DFT results

Crystal & Space group & Case & Theory & Result \\
\hline
Cu$_3$NiTa$_{12}$ & I4/mmm, no. 139 & - & MACE-MPA-0 (machine-learned potential) & wavenumber of the lowest-lying optical phonon at the Brillouin zone centre (negative if imaginary) -58.42 cm-1 \\
As$_2$IrMnSr & F222, no. 22 & - & MS-B86bl & net spin moment 0.00 Bohr magnetons per atom \\
Al$_3$As$_2$Sb & Immm, no. 71 & - & r2SCAN+SOC & DOS within ~0.2 eV of E$_F$ 0.285 states/eV per atom \\
Sr2N2S & C2/c & - & r2SCAN & average of the 7 shortest interatomic distances from the Sr site 2.862 Å \\
Au$_4$Bi$_8$Ni$_3$Pd & P$\bar{3}$m1, no. 164 & - & PET-OMat-S (machine-learned potential) & bulk elastic modulus 76 GPa \\
Mn$_2$O$_5$Sr$_3$ & Immm, no. 71 & - & MACE-MPA-0 (machine-learned potential) & modulus of rigidity (Hill average) 44.70 GPa; VRH Young's modulus 111.3 GPa; isotropic Poisson ratio (VRH) 0.245; longitudinal wave velocity of the polycrystalline aggregate 5.220 km/s; transverse sound velocity v$_t$ of the polycrystalline aggregate 3.033 km/s; Θ$_D$ (elastic) 402.1 K \\
Au$_2$Ni & Cmcm, no. 63 & - & r2SCAN & formation energy from the elements 0.11 eV/atom \\
CrPd8 & I4/mmm & no spin & LDA & DOS within ~0.4 eV of E$_F$ 1.534 states/eV per atom \\
FeIn$_3$Ir$_4$ & P4/mmm, no. 123 & +2.4% equibiaxial strain in (001), other strain components zero & HSE06 & net spin moment 0.58 Bohr magnetons per atom \\
Ga$_2$Ir$_2$La & P4/nmm, no. 129 & - & PET-OMat-S (machine-learned potential) & c$_{44}$ 26.43 GPa; isotropic Poisson ratio (VRH) 0.389; longitudinal wave velocity of the polycrystalline aggregate 3.885 km/s; transverse sound velocity v$_t$ of the polycrystalline aggregate 1.659 km/s; Θ$_D$ (elastic) 208.0 K \\
HgAlGaSe2Te2 & C2 & - & HSE06 & V/N 29.6 Å³/atom \\
Br$_5$Rb$_2$V & I4mm, no. 107 & -1.6% axial strain in the [001] direction & PBEsol & V/N 34.8 Å³/atom \\